Computed values

Compound	System	Theory	Remark	Stable charge with the Fermi level at the VBM of amorphous Al2O3 [e]	Stable charge with the Fermi level at the CBM of amorphous Al2O3 [e]
O interstitial near the amorphous Al2O3/amorphous SiO2 interface	0.5 Å into the amorphous Al2O3 from interface 2, bonded to 1 O + 1 Si at charge +1, bonded to 1 Al + 1 Si at charge -2	DFT-HSE06	one site in one model; shallow levels aren't counted; the defect moves or rebonds away from this site	1	-2